Simulation summary

According to r2SCAN meta-GGA, alpha-Ca3N2 has an average Ca Bader charge of 1.38 e and an average N Bader charge of -2.07 e.

At the r²SCAN+rVV10 level, NaAg2OsCl8 (space group P2/m) shows an average Na Bader charge of 0.88 e, an average Ag Bader charge of 0.68 e, an average Os Bader charge of 1.59 e and an average Cl Bader charge of -0.48 e.

According to r2SCAN meta-GGA, AgAu2Zn2 (space group P4/mbm) has an average Ag Bader charge of 0.11 e, an average Au Bader charge of -0.64 e and an average Zn Bader charge of 0.58 e.

According to r2SCAN meta-GGA, Ti2MoRh (space group P4/mmm) has an average Ti Bader charge of 1.27 e, an average Mo Bader charge of -1.07 e and an average Rh Bader charge of -1.46 e.

According to r2SCAN meta-GGA, Zr3Ti (space group P63/mmc) has an average Zr Bader charge of -0.04 e and an average Ti Bader charge of 0.12 e.

At the r²SCAN+rVV10 level, Rb2AgBrCl6 (space group I4/mmm) shows an average Rb Bader charge of 0.90 e, an average Ag Bader charge of 0.75 e, an average Br Bader charge of 0.52 e and an average Cl Bader charge of -0.51 e.

At the r2SCAN meta-GGA level, VFe6Co (space group P4/mmm) shows an average V Bader charge of 0.87 e, an average Fe Bader charge of -0.11 e and an average Co Bader charge of -0.23 e.

According to r²SCAN+rVV10, Rb3La2PaSe6 (space group C2/m) has an average Rb Bader charge of 0.78 e, an average La Bader charge of 1.80 e, an average Pa Bader charge of 2.01 e and an average Se Bader charge of -1.33 e.

At the r²SCAN+rVV10 level, WMoS4 (space group P-6m2) shows an average W Bader charge of 1.45 e, an average Mo Bader charge of 1.31 e and an average S Bader charge of -0.69 e.

At the r2SCAN meta-GGA level, La4GeSi (space group C2/c) shows an average La Bader charge of 0.90 e, an average Ge Bader charge of -1.61 e and an average Si Bader charge of -1.97 e.

According to r2SCAN meta-GGA, CaMn3Al9 (space group C2/m) has an average Ca Bader charge of 1.32 e, an average Mn Bader charge of -1.10 e and an average Al Bader charge of 0.22 e.

At the r2SCAN meta-GGA level, TmPd2Si (space group Pnma) shows an average Tm Bader charge of 1.70 e, an average Pd Bader charge of -0.89 e and an average Si Bader charge of 0.08 e.

According to r2SCAN meta-GGA, Eu2O2(CN2) (space group P-3m1) has an average Eu Bader charge of 2.07 e, an average C Bader charge of 1.73 e, an average O Bader charge of -1.32 e and an average N Bader charge of -1.62 e.

According to r²SCAN+rVV10, Rb2Cd2TeSe2 (space group C2/m) has an average Rb Bader charge of 0.80 e, an average Cd Bader charge of 0.72 e, an average Te Bader charge of -1.02 e and an average Se Bader charge of -1.01 e.

At the r2SCAN meta-GGA level, Cs2HgF4 (space group I4/mmm) shows an average Cs Bader charge of 0.92 e, an average Hg Bader charge of 1.28 e and an average F Bader charge of -0.78 e.

At the r²SCAN+rVV10 level, BaMo6Te8 (space group R-3) shows an average Ba Bader charge of 1.39 e, an average Mo Bader charge of 0.59 e and an average Te Bader charge of -0.61 e.

According to r2SCAN meta-GGA, V2CrFe (space group Fm-3m) has an average V Bader charge of 0.64 e, an average Cr Bader charge of -0.34 e and an average Fe Bader charge of -0.93 e.

At the r²SCAN+U level, NaPb2MoF8 (space group P2/m) shows an average Na Bader charge of 0.92 e, an average Pb Bader charge of 1.63 e, an average Mo Bader charge of 2.18 e and an average F Bader charge of -0.79 e.

At the r2SCAN meta-GGA level, RuAgP (space group P4/nmm) shows an average Ru Bader charge of -0.01 e, an average Ag Bader charge of 0.25 e and an average P Bader charge of -0.24 e.

At the r2SCAN meta-GGA level, ZrNbAl2 (space group Pnma) shows an average Zr Bader charge of 1.19 e, an average Nb Bader charge of -0.06 e and an average Al Bader charge of -0.57 e.

According to r2SCAN meta-GGA, Y5SnS4 (space group I4/m) has an average Y Bader charge of 1.74 e, an average Sn Bader charge of -2.02 e and an average S Bader charge of -1.67 e.

According to r2SCAN meta-GGA, Ba3SrIn (space group Pmma) has an average Ba Bader charge of 0.78 e, an average Sr Bader charge of -0.43 e and an average In Bader charge of -1.91 e.

At the r2SCAN meta-GGA level, Ca2Al3Ge (space group Pmm2) shows an average Ca Bader charge of 1.38 e and an average Ge Bader charge of -2.39 e.

According to r2SCAN meta-GGA, Li4SnSe4 (space group Pnma) has an average Li Bader charge of 0.89 e, an average Sn Bader charge of 1.30 e and an average Se Bader charge of -1.22 e.